compound, system, functional, remark, result
InGaZnO4 in the amorphous phase, "O atom (bonded to 2 Ga and 1 Zn; 3.30 Å from the defect) at interstitial H (charge -1; as H on metal; nearest metals Zn at 1.6 Å, In at 2.1 Å, Zn at 2.8 Å, In at 3.0 Å and Ga at 3.3 Å)", DFT-r2SCAN, "such values missed their lab check; a learned potential made the glass; usually not the lowest form at this charge; the sign means little, as η is near 1", ¹⁷O quadrupolar coupling constant C_Q -4.99 MHz; EFG asymmetry parameter η 0.98
amorphous In-Ga-Zn oxide (In:Ga:Zn = 2:1:1), "O atom (bonded to 1 Ga and 2 Zn; 3.28 Å from the defect) at interstitial H (charge -1; as a hydroxyl; nearest metals In at 2.4 Å, In at 2.6 Å, Zn at 2.6 Å, In at 2.6 Å and In at 3.3 Å)", LAK on r²SCAN geometries, "such values missed their lab check; a learned potential made the glass; it may ionize in a larger cell; metals trap two of the electrons, and in HSE06 such forms are almost never as stable as charge +1", ¹⁷O quadrupolar coupling constant C_Q 4.96 MHz
a-GaZnO (Ga:Zn = 2:1), "O atom (neighbours Ga at 1.85 Å (which has 4 O), Ga at 1.90 Å (3 O), Ga at 1.90 Å (4 O); 2.47 Å from the defect) at an O vacancy holding one H (charge +1; as H on metal; the missing O was bonded to 3 Ga; nearest metals Ga at 1.8 Å, Ga at 2.0 Å, Ga at 2.3 Å, Ga at 3.3 Å and Zn at 3.4 Å)", HSE06 on r²SCAN geometries, such values missed their lab check; a learned potential made the glass, ¹⁷O quadrupolar coupling constant C_Q 6.02 MHz; EFG asymmetry parameter η 0.13
a-InGaO (In:Ga = 3:1), "O atom (bonded to 4 In; 3.49 Å from the defect) at interstitial H (charge -1; as H on metal; nearest metals In at 1.9 Å, In at 2.0 Å, Ga at 2.8 Å, Ga at 3.2 Å and In at 3.4 Å)", DFT-r2SCAN, such values missed their lab check; a learned potential made the glass; usually not the lowest form at this charge, ¹⁷O quadrupolar coupling constant C_Q 1.75 MHz; EFG asymmetry parameter η 0.53
amorphous phase of In-Ga-Zn-O with 1:3:2 cation stoichiometry, "O atom (bonded to 1 In and 2 Ga; 3.93 Å from the defect) at interstitial H (charge -1; as a hydroxyl; nearest metals Zn at 2.4 Å, In at 2.7 Å, In at 2.8 Å, Ga at 2.8 Å and Ga at 3.0 Å)", LAK on r²SCAN geometries, "such values missed their lab check; a learned potential made the glass; it may ionize in a larger cell; metals trap two of the electrons, and in HSE06 such forms are almost never as stable as charge +1", ¹⁷O quadrupolar coupling constant C_Q 4.00 MHz
amorphous phase of In-Ga-Zn-O with 2:2:1 cation stoichiometry, "O atom (bonded to 3 In and 1 Zn; 3.46 Å from the defect) at interstitial H (charge -1; as a hydroxyl; nearest metals Zn at 2.6 Å, In at 2.7 Å, In at 2.8 Å, In at 3.0 Å and Ga at 3.2 Å)", DFT-r2SCAN, "such values missed their lab check; a learned potential made the glass; metals trap two of the electrons, and in HSE06 such forms are almost never as stable as charge +1; includes a lasting rearrangement of the glass", ¹⁷O quadrupolar coupling constant C_Q -3.61 MHz; EFG asymmetry parameter η 0.14
amorphous phase of In-Ga-Zn-O with 1:1:2 cation stoichiometry, "O atom (bonded to 1 In, 1 Ga and 1 Zn; 1.95 Å from the defect) at interstitial H (charge +1; as a hydroxyl; nearest metals Ga at 2.3 Å, Zn at 2.4 Å, Ga at 2.7 Å, Zn at 2.9 Å and Ga at 3.6 Å)", LAK on r²SCAN geometries, such values missed their lab check; a learned potential made the glass, ¹⁷O quadrupolar coupling constant C_Q -3.56 MHz
amorphous phase of In-Ga-Zn-O with 4:2:3 cation stoichiometry, "O atom (bonded to 3 In and 1 Zn at 2.12 to 2.23 Å), pristine structure from quench run 1", DFT-r2SCAN, "such values missed their lab check; a learned potential made the glass; the sign means little, as η is near 1", ¹⁷O quadrupolar coupling constant C_Q -2.12 MHz; EFG asymmetry parameter η 0.95
a-InZnO (In:Zn = 5:1), "O atom (bonded to 3 In; 2.32 Å from the defect) at an O vacancy (charge +2; the missing O was bonded to 4 In; nearest metals In at 2.1 Å, In at 2.2 Å, In at 2.4 Å, In at 2.8 Å and In at 3.6 Å)", LAK on r²SCAN geometries, such values missed their lab check; a learned potential made the glass, ¹⁷O quadrupolar coupling constant C_Q 5.45 MHz
amorphous phase of In-Ga-Zn-O with 10:1:1 cation stoichiometry, "O atom (bonded to 3 In and 1 Zn at 2.12 to 2.28 Å), pristine structure from quench run 3", DFT-r2SCAN, such values missed their lab check; a learned potential made the glass, ¹⁷O quadrupolar coupling constant C_Q -1.95 MHz; EFG asymmetry parameter η 0.49
a-InZnO (In:Zn = 2:1), "O atom (bonded to 2 In and 2 Zn; to 2 In and 1 Zn without the defect; 2.65 Å from the defect) at interstitial H (charge -1; as H on metal; nearest metals In at 1.8 Å, In at 2.1 Å, In at 2.7 Å, Zn at 3.1 Å and Zn at 3.4 Å)", HSE06 on r²SCAN geometries, "such values missed their lab check; a learned potential made the glass; usually not the lowest form at this charge; the sign means little, as η is near 1", ¹⁷O quadrupolar coupling constant C_Q -2.72 MHz
amorphous In2O3, "O atom (bonded to 4 In; 3.05 Å from the defect) at an O vacancy (charge +2; the missing O was bonded to 3 In; nearest metals In at 2.5 Å, In at 2.9 Å, In at 3.2 Å, In at 3.6 Å and In at 3.8 Å)", DFT-r2SCAN, such values missed their lab check; a learned potential made the glass; includes a lasting rearrangement of the glass, ¹⁷O quadrupolar coupling constant C_Q 2.67 MHz; EFG asymmetry parameter η 0.72
a-GaZnO (Ga:Zn = 1:1), "O atom (bonded to 3 Ga; 2.71 Å from the defect) at an O vacancy (charge 0; the missing O was bonded to 3 Ga; nearest metals Ga at 1.5 Å, Ga at 1.7 Å, Ga at 2.7 Å, Zn at 3.1 Å and Zn at 3.2 Å)", LAK on r²SCAN geometries, such values missed their lab check; a learned potential made the glass, ¹⁷O quadrupolar coupling constant C_Q 4.35 MHz
Ga2O3 in the amorphous phase, "O atom (bonded to 3 Ga; 2.71 Å from the defect) at an O vacancy holding one H (charge -1; as H on metal; the missing O was bonded to 3 Ga; nearest metals Ga at 1.7 Å, Ga at 1.8 Å, Ga at 2.5 Å, Ga at 3.0 Å and Ga at 3.7 Å)", HSE06 on r²SCAN geometries, "such values missed their lab check; a learned potential made the glass; metals trap two of the electrons, and in HSE06 such forms are almost never as stable as charge +1", ¹⁷O quadrupolar coupling constant C_Q 5.76 MHz
amorphous phase of In-Ga-Zn-O with 1:2:1 cation stoichiometry, "O atom (bonded to 1 In, 1 Ga and 1 Zn; 3.87 Å from the defect) at an O vacancy holding one H (charge -1; as H on metal; the missing O was bonded to 3 Ga; nearest metals Ga at 1.4 Å, Zn at 2.0 Å, Ga at 2.3 Å, Zn at 3.0 Å and Ga at 3.2 Å)", LAK on r²SCAN geometries, "such values missed their lab check; a learned potential made the glass; metals trap two of the electrons, and in HSE06 such forms are almost never as stable as charge +1", ¹⁷O quadrupolar coupling constant C_Q 5.65 MHz
amorphous phase of In-Ga-Zn-O with 1:4:1 cation stoichiometry, "O atom (bonded to 1 In and 2 Ga; 3.39 Å from the defect) at interstitial H (charge +1; as a hydroxyl; nearest metals Ga at 2.4 Å, Ga at 2.5 Å, Ga at 2.6 Å, Ga at 2.6 Å and In at 2.7 Å)", HSE06 on r²SCAN geometries, "such values missed their lab check; a learned potential made the glass; the sign means little, as η is near 1", ¹⁷O quadrupolar coupling constant C_Q 4.49 MHz
amorphous In-Ga-Zn oxide (In:Ga:Zn = 3:1:2), "O atom (bonded to 2 In and 2 Zn; 3.05 Å from the defect) at interstitial H (charge -1; as a hydroxyl; nearest metals Ga at 2.5 Å, In at 2.8 Å, Zn at 2.8 Å, Zn at 3.2 Å and Ga at 3.3 Å)", LAK on r²SCAN geometries, "such values missed their lab check; a learned potential made the glass; it may ionize in a larger cell; metals trap two of the electrons, and in HSE06 such forms are almost never as stable as charge +1", ¹⁷O quadrupolar coupling constant C_Q -2.02 MHz
amorphous phase of In-Ga-Zn-O with 5:1:6 cation stoichiometry, "O atom (bonded to 2 In and 2 Zn; 2.70 Å from the defect) at interstitial H (charge +1; as a hydroxyl; nearest metals Zn at 2.5 Å, Zn at 2.6 Å, In at 2.6 Å, In at 2.6 Å and In at 2.8 Å)", HSE06 on r²SCAN geometries, such values missed their lab check; a learned potential made the glass, ¹⁷O quadrupolar coupling constant C_Q 2.37 MHz
amorphous phase of In-Ga-Zn-O with 3:1:1 cation stoichiometry, "O atom (bonded to 3 In; 3.45 Å from the defect) at an O vacancy (charge +2; the missing O was bonded to 4 In; nearest metals In at 2.3 Å, In at 2.4 Å, In at 2.5 Å, In at 2.6 Å and In at 3.6 Å)", LAK on r²SCAN geometries, such values missed their lab check; a learned potential made the glass, ¹⁷O quadrupolar coupling constant C_Q 4.03 MHz
a-InZnO (In:Zn = 1:3), "O atom (bonded to 4 Zn; 3.86 Å from the defect) at an O vacancy (charge +2; the missing O was bonded to 2 In and 2 Zn; nearest metals In at 1.6 Å, Zn at 2.8 Å, In at 2.8 Å, Zn at 3.2 Å and Zn at 3.2 Å)", DFT-r2SCAN, such values missed their lab check; a learned potential made the glass; includes a lasting rearrangement of the glass, ¹⁷O quadrupolar coupling constant C_Q -1.42 MHz; EFG asymmetry parameter η 0.28
a-InGaO (In:Ga = 2:1), "O atom (bonded to 1 In and 2 Ga at 1.83 to 2.12 Å), pristine structure from quench run 2", DFT-r2SCAN, such values missed their lab check; a learned potential made the glass, ¹⁷O quadrupolar coupling constant C_Q 5.79 MHz; EFG asymmetry parameter η 0.43
amorphous phase of In-Ga-Zn-O with 4:1:1 cation stoichiometry, "O atom (bonded to 2 In and 1 Ga; 3.55 Å from the defect) at an O vacancy (charge +2; the missing O was bonded to 2 In and 1 Ga; nearest metals In at 2.1 Å, In at 2.2 Å, Ga at 2.2 Å, In at 3.2 Å and In at 3.9 Å)", LAK on r²SCAN geometries, such values missed their lab check; a learned potential made the glass, ¹⁷O quadrupolar coupling constant C_Q 4.38 MHz
amorphous phase of In-Ga-Zn-O with 5:1:3 cation stoichiometry, "O atom (bonded to 1 In, 1 Ga and 2 Zn; 2.86 Å from the defect) at an O vacancy (charge +2; the missing O was bonded to 2 In, 1 Ga and 1 Zn; nearest metals In at 2.3 Å, In at 2.3 Å, Zn at 2.5 Å, Ga at 2.9 Å and In at 3.3 Å)", LAK on r²SCAN geometries, such values missed their lab check; a learned potential made the glass; the structure isn't a minimum in HSE06; includes a lasting rearrangement of the glass, ¹⁷O quadrupolar coupling constant C_Q 2.89 MHz
a-InGaO (In:Ga = 1:5), "O atom (bonded to 2 In and 2 Ga; 3.18 Å from the defect) at an O vacancy (charge +2; the missing O was bonded to 3 Ga; nearest metals Ga at 1.7 Å, Ga at 2.1 Å, Ga at 2.2 Å, Ga at 2.4 Å and Ga at 3.2 Å)", LAK on r²SCAN geometries, such values missed their lab check; a learned potential made the glass, ¹⁷O quadrupolar coupling constant C_Q 1.81 MHz
a-InGaO (In:Ga = 1:2), "O atom (bonded to 2 In and 2 Ga; 3.23 Å from the defect) at an O vacancy (charge 0; the missing O was bonded to 1 In and 3 Ga; nearest metals In at 1.8 Å, Ga at 1.9 Å, Ga at 2.3 Å, Ga at 2.3 Å and Ga at 3.2 Å)", DFT-r2SCAN, such values missed their lab check; a learned potential made the glass, ¹⁷O quadrupolar coupling constant C_Q -2.47 MHz; EFG asymmetry parameter η 0.72
a-InZnO (In:Zn = 1:2), "O atom (bonded to 2 In and 2 Zn; 2.85 Å from the defect) (the lower in coupling of 2 such) at an O vacancy holding two H (charge 0; as two H on metals; the missing O was bonded to 4 In; nearest metals In at 2.3 Å, In at 2.6 Å, In at 2.6 Å, In at 2.8 Å and Zn at 3.0 Å)", HSE06 on r²SCAN geometries, such values missed their lab check; a learned potential made the glass, ¹⁷O quadrupolar coupling constant C_Q 2.38 MHz
amorphous phase of In-Ga-Zn-O with 1:1:4 cation stoichiometry, "O atom (bonded to 1 Ga and 2 Zn; 2.70 Å from the defect) at interstitial H (charge -1; as H on metal; nearest metals Zn at 1.7 Å, Zn at 1.7 Å, In at 2.8 Å, Ga at 3.0 Å and Zn at 3.4 Å)", LAK on r²SCAN geometries, such values missed their lab check; a learned potential made the glass; usually not the lowest form at this charge, ¹⁷O quadrupolar coupling constant C_Q 4.39 MHz